First-principles data

* KO3Br (space group R3m, No. 160): DFT (LDA) electron effective mass m* 0.49 m₀
* HgZnPI (space group Pmm2, No. 25): DFT-PBEsol electron effective mass m* 0.15 m₀
* LiMgAlF6 (space group P312, No. 149): DFT-PBEsol electron effective mass m* 0.56 m₀
* GeSi2N4 (space group Cc, No. 9), -2.25% biaxial strain in the (001) plane, other dimensions held: DFT (LDA) electron effective mass m* 0.68 m₀
* MgCdZn2S4 (space group Cm): PBE+D3(BJ) electron effective mass m* 0.18 m₀
* h-boron nitride (space group P63/mmc, No. 194), +3% biaxial strain in the (0001) plane, other dimensions held: vdW-DF electron effective mass m* 0.53 m₀
* GeCP2H5I3 (space group Amm2): PBE+D3(BJ) electron effective mass m* 0.35 m₀
* ordered ZnSi0.25Ge0.75N2 (space group P1, No. 1): DFT-PBE electron effective mass m* 0.21 m₀
* Zn6S5Se (space group P3m1, No. 156), -3% biaxial strain in the (0001) plane, other dimensions held: DFT-PBE electron effective mass m* 0.18 m₀
* ordered Hf0.5Ti0.5O2 (space group C2/m, No. 12), +4.5% biaxial strain in the (001) plane, other dimensions held: DFT-PBEsol electron effective mass m* 2.76 m₀
* LaYGa2O6 (space group R32, No. 155): DFT (LDA) electron effective mass m* 0.49 m₀
* caesium silver indium chloride double perovskite, -1% uniaxial strain along [111]: DFT-PBEsol electron effective mass m* 0.26 m₀
* InHF2 (space group P4/mmm), on the lattice of ScHF2: DFT (r2SCAN) electron effective mass m* 0.33 m₀
* W2MoS6, sheet, +2.4% uniaxial strain along a shortest lattice vector: DFT-PBE electron effective mass m* 0.36 m₀
* CuTaS3 (space group Pnma, No. 62): optB88-vdW electron effective mass m* 0.85 m₀
* ordered W0.5Mo0.5Te2 (space group P-6m2, No. 187): DFT-PBE electron effective mass m* 0.49 m₀
* Sr2BiTaO6 (space group Pmm2, No. 25), on the lattice of Ba2BiTaO6: DFT-PBEsol electron effective mass m* 2.08 m₀
* Ga7BP8 (space group Pm, No. 6): DFT (r2SCAN) electron effective mass m* 0.27 m₀
* Zn2HfGeO6 (space group R3): DFT-PBE electron effective mass m* 0.31 m₀
* Pb2CaWO6 (space group Fm-3m, No. 225): DFT-PBEsol (remark: doubtful) electron effective mass m* 0.29 m₀
* Ba2HfZrO6 (space group Fm-3m), -3% biaxial strain in the (001) plane, other dimensions held: DFT-PBE electron effective mass m* 0.44 m₀
* NaBiZr2O6 (space group P4mm): DFT-PBE electron effective mass m* 0.94 m₀
* spinel CdIn2O4 (space group Fd-3m): PBE+D3(BJ) electron effective mass m* 0.15 m₀
* PbZnTe2 (space group R3m, No. 160): DFT-PBE electron effective mass m* 0.42 m₀
* NaAlTe2 (space group I4/mcm, No. 140): SCAN electron effective mass m* 0.31 m₀
* tetraphosphorus pentasulfide (space group P21/m, No. 11), +1.5% uniaxial strain along [001]: r2SCAN+D3(BJ) (remark: doubtful) electron effective mass m* 0.87 m₀
* B4N3As (space group P-6m2): WC electron effective mass m* 0.07 m₀
* ordered Cd0.75Hg0.25S0.5Se0.5 (space group Cm, No. 8): GLLB-SC electron effective mass m* 0.09 m₀
* Ca2SnTiO6 (space group P4/mmm, No. 123): vdW-DF-cx electron effective mass m* 0.63 m₀
* Ge2HfN4 (space group Pm, No. 6): DFT-PBE electron effective mass m* 0.30 m₀
* ordered Bi2Se1.5Te1.5 (space group Pm, No. 6), +1.5% biaxial strain in the (001) plane, other dimensions held: PBE+D3(BJ) (remark: doubtful: the k-points may have missed a band edge, or a crossing of bands) electron effective mass m* 0.14 m₀
* orthorhombic lanthanum orthotantalate: DFT-PBE electron effective mass m* 1.22 m₀